DFT results

At the PBEsol level, a Ba$_{2}$SrSb$_{2}$(10$\bar{1}$0) slab (P$\bar{3}$m1) (d$_{slab}$ = 9.9 Å) shows a vacuum work function of 3.3 eV.
According to rVV10, HfSn$_{2}$PtSe$_{8}$ (Cm) has a volume per atom of 26 A^3/atom.
According to GFN1-xTB (tight binding), a chlorine-on-sulfur substitution (ClS) (site 2 of 5) in Nb$_{2}$W$_{2}$S$_{5}$Se$_{3}$ (Pm) (substituted fraction x = 1/10) has an electronic DOS in a window of about ±0.4 eV centered on the Fermi energy of 0.714 states/eV per atom.
At the BEEF-vdW level, an indium-on-gold substitution (InAu) in Pt$_{2}$Au$_{2}$Cu$_{3}$ (P$\bar{1}$) (substituted fraction x = 1/8) shows an electronic DOS in a window of about ±0.4 eV centered on the Fermi energy of 0.399 states/eV per atom.